First-principles data

compound  space group  case  functional  E_vac − EF [eV]
hexagonal ThCo2Be3Al6  P6/mmm  (20-21) surface, no spin  r2SCAN meta-GGA  4.41
Cr3B2  P4/mbm  (211) surface  r2SCAN meta-GGA  4.45
tetragonal Ru2Ta3O10  P42/mnm  (103) surface  r2SCAN meta-GGA  5.40
monoclinic Nb3Si5As  C2  (100) surface  r2SCAN+rVV10  4.27
monoclinic NbO2  P21/c  (111) surface  r2SCAN meta-GGA  4.16
tetragonal Zr2Ru4PbSn  P4/mmm  (111) surface  r2SCAN meta-GGA  3.70
Ni8In4TaTe8  P63/mmc  (10-12) surface, no spin  r2SCAN+rVV10  4.64
hexagonal HfBe2  P6/mmm  (10-12) surface  r2SCAN meta-GGA  3.95
rhombohedral CsPt2Al2  R-3m  (0001) surface  r2SCAN+rVV10  1.42
monoclinic Zr3PS4  C2/m  (100) surface  r2SCAN meta-GGA  4.72
tetragonal V2Si3As  P4/nmm  (001) surface  r2SCAN meta-GGA  4.57
trigonal Na2Zr2In2N  P-3m1  (0001) surface  r2SCAN+rVV10  3.45
Sc4Al2N3  P-3m1  (01-12) surface  r2SCAN meta-GGA  2.68
rhombohedral NaPa3P4  R-3m  (0001) surface  r2SCAN meta-GGA  2.00
tetragonal V7Mn6Fe2  I4/mmm  (001) surface  r2SCAN meta-GGA  3.96
PrNi2Sb2  P4/nmm  (100) surface, no spin  r2SCAN meta-GGA  4.07
rhombohedral Ti5Nb4Pt6B18  R-3m  (0001) surface  r2SCAN meta-GGA  5.51
rhombohedral Sc2Co3Ga  R-3m  (01-15) surface  r2SCAN meta-GGA  3.84
cubic Fe3Si  Pm-3m  (221) surface  r2SCAN meta-GGA  4.36
hexagonal Hf5CuSn3  P63/mcm  (11-20) surface  r2SCAN meta-GGA  4.28
tetragonal PtZn3  I4/mmm  (110) surface  r2SCAN meta-GGA  4.71
orthorhombic Cu2GeSe2S  Imm2  (100) surface  r2SCAN meta-GGA  5.35
CaPaSb2  P4/mmm  (110) surface  r2SCAN meta-GGA  3.93
Mg3Cu2  P4132  (110) surface  r2SCAN meta-GGA  3.53
Sc8Si4S5  C2/m  (001) surface  r2SCAN meta-GGA  5.90
monoclinic W2P  P21/m  (102) surface  r2SCAN meta-GGA  4.86
Mn2Os3Si  Cmcm  (132) surface  r2SCAN meta-GGA  4.86
tetragonal LaNiGe  P4/nmm  (001) surface, no spin  r2SCAN meta-GGA  2.03
tetragonal Mo3B2  P4/mbm  (301) surface  r2SCAN meta-GGA  4.50
orthorhombic CoZnB  Cmcm  (150) surface  r2SCAN meta-GGA  4.84
rhombohedral Sn2PBr  R-3m  (01-12) surface  r2SCAN+rVV10  3.97
tetragonal MnPd4I  I4/mmm  (001) surface  r2SCAN meta-GGA  4.91